Calculated properties

r2SCAN+rVV10 run on monoclinic lithium telluride (LiTe₃) (space group C2), spin-restricted finished: mass density = 5.13 g/cc, cohesive energy = 2.65 eV atom⁻¹; vs expt.: LiTe3 (trigonal, P-3c1): density = 5.53 g/cm³ (X-ray density)
r2SCAN+D4 run on orthorhombic S1 Si1 (space group Cmc2₁) finished: mass density = 2.24 g/cc, energy relative to the most stable decomposition products = 76 meV per atom; vs expt.: S1 Si1 (phase not stated): density = 1.85 g/cm³
r2SCAN run on PaSn4 (space group I4/m) finished: mass density = 9.14 g/cc, energy relative to the most stable decomposition products = 146 meV per atom, cohesive energy = 3.96 eV atom⁻¹, total DOS at the Fermi energy = 0.91 per eV per atom
r2SCAN run on tetragonal B4 O8 Si1 (space group P4₃22) finished: mass density = 1.61 g/cc, energy relative to the most stable decomposition products = 58 meV per atom, cohesive energy = 6.61 eV atom⁻¹
r2SCAN run on orthorhombic strontium tantalum oxide (SrTa₃O₈) (space group Cmmm) finished: mass density = 8.18 g/cc, energy relative to the most stable decomposition products = 79 meV per atom, cohesive energy = 7.15 eV atom⁻¹, total DOS at the Fermi energy = 0.18 per eV per atom
r2SCAN run on rhombohedral Cu1 Sb1 Se1 Sn2 Te3 (space group R3m) finished: mass density = 6.32 g/cc, cohesive energy = 2.98 eV atom⁻¹
r2SCAN run on CaIrO3 (space group Pnma) finished: mass density = 8.15 g/cc, energy relative to the most stable decomposition products = 39 meV per atom, cohesive energy = 5.41 eV atom⁻¹, total DOS at the Fermi energy = 0.32 per eV per atom
r2SCAN run on CsKHfMoN4 (space group P213) finished: mass density = 5.18 g/cc, energy relative to the most stable decomposition products = 25 meV per atom, cohesive energy = 5.03 eV atom⁻¹